formula & space group & theory & DMFT refractive index n in the long-wavelength limit \\
\hline
Cr3VO6 & R32 & r2SCAN+DMFT at 600 K with no U on the anions, paramagnetic, at long wavelengths & 2.73 \\